r2SCAN+rVV10 run on GeAs₂Te₄ in R3̄m finished: percentage change in lattice constant a for a volume change of 1% = 0.14, % change in c per 1% change in cell volume = 0.72
DFT (r2SCAN) run on Sc₃Cu₄Si₄ in Immm finished: percentage change in lattice constant a for a volume change of 1% = 0.33, percentage b-axis strain at 1% volumetric strain = 0.34, % change in c per 1% change in cell volume = 0.33
DFT (r2SCAN) run on Cd₄OS₃ in Pmn2₁ finished: percentage change in lattice constant a for a volume change of 1% = 0.35, percentage b-axis strain at 1% volumetric strain = 0.33, % change in c per 1% change in cell volume = 0.32
r2SCAN+rVV10 run on AgHg2InTe4 in I-42m finished: percentage change in lattice constant a for a volume change of 1% = 0.34, % change in c per 1% change in cell volume = 0.33
DFT (r2SCAN) run on chalcopyrite InGaP₂ finished: percentage change in lattice constant a for a volume change of 1% = 0.33, % change in c per 1% change in cell volume = 0.34
r2SCAN+rVV10 run on BaSr₅Te₆ in C2/m finished: percentage change in lattice constant a for a volume change of 1% = 0.33, percentage b-axis strain at 1% volumetric strain = 0.34, % change in c per 1% change in cell volume = 0.33
r2SCAN+rVV10 run on LaPdSb in P6₃/mmc finished: percentage change in lattice constant a for a volume change of 1% = 0.20, % change in c per 1% change in cell volume = 0.60
DFT (r2SCAN) run on MgAl₂O₄ in Cmcm finished: percentage change in lattice constant a for a volume change of 1% = 0.34, percentage b-axis strain at 1% volumetric strain = 0.32, % change in c per 1% change in cell volume = 0.34
DFT (r2SCAN) run on Co2N in Pnnm finished: percentage change in lattice constant a for a volume change of 1% = 0.36, percentage b-axis strain at 1% volumetric strain = 0.30, % change in c per 1% change in cell volume = 0.34
DFT (r2SCAN) run on BaTaS3 in P63/mmc finished: percentage change in lattice constant a for a volume change of 1% = 0.39, % change in c per 1% change in cell volume = 0.21
r2SCAN+rVV10 run on ZrTe₅ in Cmcm finished: percentage change in lattice constant a for a volume change of 1% = 0.15, percentage b-axis strain at 1% volumetric strain = 0.64, % change in c per 1% change in cell volume = 0.20
r2SCAN+U run on YFeF₅ in C2/c finished: percentage change in lattice constant a for a volume change of 1% = 0.31, percentage b-axis strain at 1% volumetric strain = 0.40, % change in c per 1% change in cell volume = 0.34
DFT (r2SCAN) run on 1:2 ordered perovskite Ba₃MgTa₂O₉ finished: percentage change in lattice constant a for a volume change of 1% = 0.34, % change in c per 1% change in cell volume = 0.33
DFT (r2SCAN) run on YPt₂In in P6₃/mmc finished: percentage change in lattice constant a for a volume change of 1% = 0.28, % change in c per 1% change in cell volume = 0.45
DFT (r2SCAN) run on orthorhombic MnCoGe finished: percentage change in lattice constant a for a volume change of 1% = 0.57, percentage b-axis strain at 1% volumetric strain = 0.33, % change in c per 1% change in cell volume = 0.11
r2SCAN+U run on MnSn₂NbO₈ in Cmmm finished: percentage change in lattice constant a for a volume change of 1% = 0.39, percentage b-axis strain at 1% volumetric strain = 0.36, % change in c per 1% change in cell volume = 0.25
r2SCAN+rVV10 run on CsGdSiS4 in P212121 finished: percentage change in lattice constant a for a volume change of 1% = 0.36, percentage b-axis strain at 1% volumetric strain = 0.24, % change in c per 1% change in cell volume = 0.40
r2SCAN+rVV10 run on InAsS₃ in Pnma finished: percentage change in lattice constant a for a volume change of 1% = 0.09, percentage b-axis strain at 1% volumetric strain = 0.04, % change in c per 1% change in cell volume = 0.87
DFT (r2SCAN) run on Ba(BF₄)₂ in C2/m finished: percentage change in lattice constant a for a volume change of 1% = 0.27, percentage b-axis strain at 1% volumetric strain = 0.25, % change in c per 1% change in cell volume = 0.62
DFT (r2SCAN) run on Sr4PtO6 in R-3c finished: percentage change in lattice constant a for a volume change of 1% = 0.37, % change in c per 1% change in cell volume = 0.26
DFT (r2SCAN) run on Y₃NiAlS₇ in P6₃ finished: percentage change in lattice constant a for a volume change of 1% = 0.36, % change in c per 1% change in cell volume = 0.28
DFT (r2SCAN) run on orthorhombic SnWO₄ finished: percentage change in lattice constant a for a volume change of 1% = 0.37, percentage b-axis strain at 1% volumetric strain = 0.24, % change in c per 1% change in cell volume = 0.39
DFT (r2SCAN) run on anti-CdI2-type Ti₂O finished: percentage change in lattice constant a for a volume change of 1% = 0.35, % change in c per 1% change in cell volume = 0.30
DFT (r2SCAN) run on ScZn₂ in P6₃/mmc finished: percentage change in lattice constant a for a volume change of 1% = 0.33, % change in c per 1% change in cell volume = 0.35
DFT (r2SCAN) run on Ba₃IrO₆ in C2/m finished: percentage change in lattice constant a for a volume change of 1% = 0.30, percentage b-axis strain at 1% volumetric strain = 0.38, % change in c per 1% change in cell volume = 0.24
DFT (r2SCAN) run on Ca₃Ag₂Al₇ in R3̄m finished: percentage change in lattice constant a for a volume change of 1% = 0.36, % change in c per 1% change in cell volume = 0.28
DFT (r2SCAN) run on LaRuGe in P4/nmm finished: percentage change in lattice constant a for a volume change of 1% = 0.18, % change in c per 1% change in cell volume = 0.65
DFT (r2SCAN) run on La3CrN5 in I4/mcm finished: percentage change in lattice constant a for a volume change of 1% = 0.39, % change in c per 1% change in cell volume = 0.22
DFT (r2SCAN) run on alpha-PbO2-type ZnF₂ finished: percentage change in lattice constant a for a volume change of 1% = 0.38, percentage b-axis strain at 1% volumetric strain = 0.35, % change in c per 1% change in cell volume = 0.27
DFT (r2SCAN) run on VCr₂C in Cmcm finished: percentage change in lattice constant a for a volume change of 1% = 0.32, percentage b-axis strain at 1% volumetric strain = 0.38, % change in c per 1% change in cell volume = 0.30
DFT (r2SCAN) run on MgP₄ in P2₁/c finished: percentage change in lattice constant a for a volume change of 1% = 0.39, percentage b-axis strain at 1% volumetric strain = 0.34, % change in c per 1% change in cell volume = 0.26
DFT (r2SCAN) run on Ir₂TiAl in I4/mmm finished: percentage change in lattice constant a for a volume change of 1% = 0.33, % change in c per 1% change in cell volume = 0.35